Calculated properties

NO⁻ formation from gaseous Fe(NO)₂ by electron-induced ion-pair dissociation, leaving Fe(NO)⁺ by r2SCAN-D4//ωB97X-D3(BJ) (remark: not checked against measurements) → thermodynamic threshold (T = 0 K) 9.69 eV
amorphous InGaZnO₄ quenched at 270 K/ps, O atom (bonded to 2 In, 1 Ga and 1 Zn; 3.54 Å from the defect) at an O vacancy (charge 0; the missing O was bonded to 2 In and 1 Ga; nearest metals In at 1.7 Å, In at 1.8 Å, Ga at 2.4 Å, Ga at 3.5 Å and In at 3.7 Å) by r2SCAN meta-GGA (remark: not checked against measurements; a learned potential made the glass; includes a lasting rearrangement of the glass; with the core hole its sign may differ) → initial-state O 1s core-level shift (CLS) from the mean O binding energy in the defect-free film -0.08 eV, initial-state O 1s core-level binding energy shift relative to the same atom in the defect-free structure 0.06 eV
gas-phase ion-pair dissociation e⁻ + SiH₃Cl → SiH₃⁺ + Cl⁻ + e⁻ by ωB97M-V//ωB97X-D3(BJ) (remark: not checked against measurements) → thermodynamic threshold (T = 0 K) 9.09 eV
a-InGaO (In:Ga = 1:2), In atom (neighbours O at 2.10, 2.11, 2.12, 2.14 and 2.15 Å; nearest metal Ga at 2.93 Å; 4.26 Å from the defect) at an O vacancy holding two H (charge +1; as two H on metals; the missing O was bonded to 1 In and 2 Ga; nearest metals Ga at 1.8 Å, In at 2.4 Å, In at 3.1 Å, Ga at 3.3 Å and Ga at 3.4 Å) by r2SCAN meta-GGA (remark: a learned potential made the glass; this method's Ga and In couplings were 30 to 70% too small in two measured radicals; the isotropic part lacks core polarization; this form is never the stable one in HSE06) → isotropic hyperfine parameter a for In-115 20.9 MHz, principal hyperfine parameter A_ii of ¹¹⁵In (smallest in magnitude) 19.2 MHz, principal ¹¹⁵In hyperfine coupling constant of intermediate magnitude 19.4 MHz, largest-magnitude principal value of the ¹¹⁵In hyperfine tensor 24.1 MHz